Calculated properties

Within HSE06, the point defect F_i in baddeleyite-type HfO2 (total magnetic moment 1 μB for q = 0 and 0 μB for q = -1, metastable configuration at q = -1) (remark: the host also self-traps holes; such barriers missed their lab check, and real ones can be far lower) is found to have a Marcus-theory energy barrier to hole capture, initial charge -1 of 0.00 eV.
The (H_i + Fe_i) complex in diamond cubic Si (total magnetic moment 2 μB for q = +1 and 3 μB for q = 0, metastable configuration at q = 0) was studied in HISS (remark: other motions may carry the capture; one vibration describes it poorly; such barriers missed their lab check, and real ones can be far lower), where its Marcus-theory energy barrier to hole capture, initial charge 0 equals 0.06 eV.